First-principles data

Formula	Space group	Method	Result
YPt2Si2	No. 129	r2SCAN meta-GGA	bulk modulus K 167 GPa
AlTiNbO6(010) surface	No. 7	r2SCAN meta-GGA	E_surf 1.12 J/m²